{"formula": "Sn₂NiLa", "sg": "Cmcm", "xc": "r²SCAN", "density [g/cm³]": 7.67, "energy above competing phases [meV/atom]": -25, "cohesive energy [eV/atom]": 4.47, "states at Fermi level [per eV per atom]": 0.47}
{"formula": "Al₂Zn₃MgAgLiO₈", "sg": "P1", "xc": "r²SCAN", "density [g/cm³]": 4.60, "energy above competing phases [meV/atom]": 62, "cohesive energy [eV/atom]": 4.73}